First-principles data

orthorhombic YAlO$_3$ by r2SCAN meta-GGA => D$_{calc}$ 5.35 g cm⁻³, decomposition energy ΔE$_d$ (compound minus competing phases) -2 meV atom⁻¹, cohesive energy 6.89 eV/atom; vs lab value: density 5.37 g/cm³ (298 K, Ce-activated)
LiAg(CO$_3$)$_2$ (space group No. 2) by r2SCAN+D4 => D$_{calc}$ 3.88 g cm⁻³, decomposition energy ΔE$_d$ (compound minus competing phases) 28 meV atom⁻¹
Li$_2$Pt$_2$H$_3$ (space group No. 47) by r2SCAN meta-GGA => D$_{calc}$ 10.56 g cm⁻³, decomposition energy ΔE$_d$ (compound minus competing phases) 20 meV atom⁻¹, cohesive energy 3.54 eV/atom, density of states at the Fermi energy 0.16 per eV per atom
Si$_2$B$_3$ON$_5$ (space group No. 8) by r2SCAN meta-GGA => D$_{calc}$ 2.23 g cm⁻³, decomposition energy ΔE$_d$ (compound minus competing phases) 74 meV atom⁻¹, cohesive energy 6.48 eV/atom